Calculations on C6H8AgN3O2 (P2_1, #4) with r2SCAN+rVV10 yield a number of electrons in occupied 2p states per N atom of 3.8, a barycentre of the filled part of the N 2p band referenced to the valence band edge Ev of -5.42 eV, a number of electrons in occupied 1s states per H atom of 0.6 and a barycentre of the filled part of the H 1s band referenced to the valence band edge Ev of -6.43 eV.